LAK with a full core hole on r2SCAN geometries gives an O atom (neighbours In at 2.10 Å (which has 6 O), In at 2.18 Å (6 O), In at 2.19 Å (5 O), In at 2.64 Å (6 O)) in amorphous indium gallium zinc oxide with an atomic ratio of In:Ga:Zn = 3:2:1 (defect-free, melt-quenched sample 8, broadened by 1 eV, energy scale aligned to the experimental peak of ZnO) (remark: not checked against measurements; a learned potential made the glass) a peak cross-section of the O K-edge absorption (1st of 3 peaks) of 1.05 Mb, a peak cross-section of the O K-edge absorption (2nd of 3 peaks) of 0.63 Mb and a peak cross-section of the O K-edge absorption (3rd of 3 peaks) of 0.63 Mb.

r2SCAN with half a core hole predicts that an O atom (neighbours Ga at 1.83 Å (which has 5 O), Ga at 1.86 Å (4 O), Zn at 2.06 Å (5 O)) in amorphous indium gallium zinc oxide with an atomic ratio of In:Ga:Zn = 1:4:1 (defect-free, melt-quenched sample 1, broadened by 1 eV, energy scale aligned to the experimental peak of ZnO) (remark: not checked against measurements; a learned potential made the glass) has a peak cross-section of the O K-edge absorption (1st of 3 peaks) of 0.96 Mb, a peak cross-section of the O K-edge absorption (2nd of 3 peaks) of 0.97 Mb and a peak cross-section of the O K-edge absorption (3rd of 3 peaks) of 1.06 Mb.

LAK with a full core hole on r2SCAN geometries gives an O atom (neighbours Zn at 1.93 Å (which has 4 O), Zn at 1.94 Å (3 O), Zn at 1.98 Å (4 O), In at 2.34 Å (6 O)) in amorphous InGaZnO$_{4}$ quenched at 270 K/ps (defect-free, melt-quenched sample 6, broadened by 1 eV, energy scale aligned to the experimental peak of ZnO) (remark: not checked against measurements; a learned potential made the glass) a peak cross-section of the O K-edge absorption (1st of 5 peaks) of 1.13 Mb, a peak cross-section of the O K-edge absorption (2nd of 5 peaks) of 0.81 Mb, a peak cross-section of the O K-edge absorption (3rd of 5 peaks) of 0.44 Mb, a peak cross-section of the O K-edge absorption (4th of 5 peaks) of 0.47 Mb and a peak cross-section of the O K-edge absorption (5th of 5 peaks) of 0.47 Mb.

r2SCAN with a full core hole predicts that an O atom (neighbours Ga at 1.83 Å (which has 4 O), Zn at 1.89 Å (4 O), Zn at 1.90 Å (4 O)) in amorphous Ga-Zn-O with Ga:Zn = 1:1 (defect-free, melt-quenched sample 3, broadened by 1 eV, energy scale aligned to the experimental peak of ZnO) (remark: not checked against measurements; a learned potential made the glass) has a peak cross-section of the O K-edge absorption (1st of 2 peaks) of 1.13 Mb and a peak cross-section of the O K-edge absorption (2nd of 2 peaks) of 0.48 Mb.

r2SCAN with half a core hole predicts that an O atom (of a hydroxyl; neighbours In at 2.09 Å (which has 5 O), In at 2.14 Å (6 O), In at 2.55 Å (6 O); H at 0.992 Å; 0.99 Å from the defect) at interstitial H (charge +1; as a hydroxyl; nearest metals In at 2.5 Å, In at 2.5 Å, In at 2.8 Å, In at 3.0 Å and In at 3.1 Å) in amorphous In-Ga oxide (In:Ga = 2:1) (1 eV broadening, energy scale calibrated to ZnO's measured peak) (remark: not checked against measurements; a learned potential made the glass) has a peak cross-section of the O K-edge absorption (1st of 2 peaks) of 0.68 Mb and a peak cross-section of the O K-edge absorption (2nd of 2 peaks) of 1.53 Mb.